Simulation summary

Calculations on Si solute at the fcc Al Σ5 (001) twist boundary (areal solute density 1.25 atoms/nm²) with RPBE (remark: the same calculation in r2SCAN missed its lab check) yield a segregation energy at the most stable site, relative to the most stable site in bulk Al (negative = bound) of -0.20 eV.